Computed values

With HSE06, we obtain for Cs2AgCl4 (P4/mmm) an E<sub>f</sub> of -1.4 eV/atom.